Computed values

rhombohedral Tl<sub>6</sub>IrO<sub>12</sub> [R-3, No. 148] by r2SCAN -> density ρ 10.38 g/cm^3, ΔE vs. competing phases 13 meV atom⁻¹, E<sub>coh</sub> 3.60 eV atom⁻¹
tetragonal Zr<sub>2</sub>TiB<sub>2</sub> [P4/mbm, No. 127] by r2SCAN -> computed VBM–CBM gap 0.00 eV
CsIBr2 [Pnma] by r2SCAN+rVV10 -> bulk modulus B 12 GPa
orthorhombic platinum monogermanide, pH: 0 by RPBE -> potential for electrochemical adsorption of H from DFT-RPBE -0.21 V, electrosorption valency γ_H calculated with the RPBE functional 1